Calculations on trigonal Pb1 Si2 Sn1 (P3m1, No. 156) with PET-OMAD-S (machine-learned potential) yield a G_VRH of 25.52 GPa, an isotropic Young's modulus in the Voigt–Reuss–Hill (VRH) scheme of 65.85 GPa, an elastic stiffness coefficient c11 of 86.83 GPa, an elastic stiffness coefficient c12 of 38.94 GPa, an elastic stiffness coefficient c13 of 28.69 GPa and an elastic stiffness coefficient c33 of 104.6 GPa. Calculations on a (110)-oriented surface of tetragonal Cl3 H1 Rb4 (P4/mmm, No. 123) (12.9 Å thick layer) with HSE06@PBE yield an ionization energy of 4.66 eV.